First-principles data

When neutral interstitial S (Sᵢ) in Ga₂STe₂ (space group Imm2, orthorhombic) (35 atoms per supercell, pure elements as reference) is calculated with DFT-r2SCAN, the defect formation energy is 1.1 eV.

We ran vdW-DF3-opt1 on a neutral Si-on-Sn antisite (SiSn) (site 1 of 2) in Ge₇Si₅Sn₂ (space group P1, triclinic) (28 atoms per supercell, pure elements as reference) (remark: doubtful: it includes the strain energy of another functional's geometry) and found that its defect formation energy is -0.1 eV.

We ran DFT (LDA) on neutral interstitial N (Nᵢ) in gallium aluminum nitride Ga₅AlN₆ (space group C222, orthorhombic) (24 atoms per supercell, pure elements as reference) (remark: doubtful: it includes the strain energy of another functional's geometry) and found that its defect formation energy is 4.6 eV.

When a neutral As vacancy (VAs) (next to 4 Pd, 2 Ti and 2 Zr) in As₄HfPd₄TiZr (space group P1, triclinic) (33 atoms per supercell, pure elements as reference) is calculated with SG4 (remark: doubtful: it includes the strain energy of another functional's geometry), the defect formation energy is 3.4 eV.

When a neutral P-on-In antisite (PIn) (site 4 of 4) in Al₃As₃In₄P₄ (space group P1, triclinic) (28 atoms per supercell, pure elements as reference) is calculated with DFT (LDA) (remark: doubtful: it includes the strain energy of another functional's geometry), the defect formation energy is 2.2 eV.

We ran DFT (LDA) on a neutral Y-on-Cu antisite (YCu) (9-fold site) in intermetallic YCu₂Zn (space group Pnma, orthorhombic) (32 atoms per supercell, pure elements as reference) (remark: doubtful: it includes the strain energy of another functional's geometry) and found that its defect formation energy is 1.0 eV.

We ran DFT-HSE06 on a neutral Mg-on-Ni antisite (MgNi) (site 4 of 4) in intermetallic MgZr₃Ni₈ (space group Cm, monoclinic) (36 atoms per supercell, pure elements as reference) (remark: doubtful: it includes the strain energy of another functional's geometry) and found that its defect formation energy is 1.0 eV.

We ran r2SCAN+D4 on a neutral Be vacancy (site 1 of 3) in Be3CdZn3S7 (space group R3m) (42-atom cell, from the pure elements) and found that its defect formation energy is 4.7 eV.

We ran DFT-HSE06 on a neutral Mo-on-Nb antisite (MoNb) in ordered NbW₀.₅Mo₀.₅ (space group P4/mmm, tetragonal) (32 atoms per supercell, pure elements as reference) (remark: doubtful: it includes the strain energy of another functional's geometry) and found that its defect formation energy is 0.0 eV.

When a neutral Ba-on-Ti antisite (BaTi) in barium zirconium titanium oxide Ba₂ZrTiO₆ (space group Fm3̄m, cubic) (40 atoms per supercell, pure elements as reference) is calculated with DFT-r2SCAN, the defect formation energy is 10.6 eV.

We ran MS1 on a neutral Sb-on-Ti antisite (14-fold site) in Ti6CoSb2 (space group P-62m) (27-atom cell, from the pure elements) (remark: doubtful: it includes the strain energy of another functional's geometry) and found that its defect formation energy is 0.5 eV.

We ran r2SCAN-L on a neutral Si vacancy (VSi) in yttrium palladium silicide YPd₅Si (space group P4/mmm, tetragonal) (28 atoms per supercell, pure elements as reference) (remark: doubtful: it includes the strain energy of another functional's geometry) and found that its defect formation energy is 3.4 eV.

We ran TM on a neutral Ni interstitial in Ni2AgTe3 (space group P-3m1) (36-atom cell, from the pure elements) (remark: doubtful: it includes the strain energy of another functional's geometry) and found that its defect formation energy is 0.0 eV.

We ran DFT-r2SCAN on a neutral Y interstitial in YPt3P (space group Pm) (30-atom cell, from the pure elements) and found that its defect formation energy is 1.0 eV.

When a neutral Mg-on-Al antisite (MgAl) in intermetallic CaMg₈Al₄ (space group C2/m, monoclinic) (26 atoms per supercell, pure elements as reference) is calculated with DFT-HSE06 (remark: doubtful: it includes the strain energy of another functional's geometry), the defect formation energy is 0.3 eV.

When a neutral In vacancy (VIn) (site 2 of 4) in intermetallic CaCu₄In₈ (space group C2/m, monoclinic) (26 atoms per supercell, pure elements as reference) is calculated with DFT-r2SCAN, the defect formation energy is 0.2 eV.